Hg7Na (Fm-3m) | r2SCAN meta-GGA | density 11.46 g/cm³ | energy above competing phases 14 meV/atom | cohesive energy 0.64 eV/atom | states at Fermi level 0.22 per eV per atom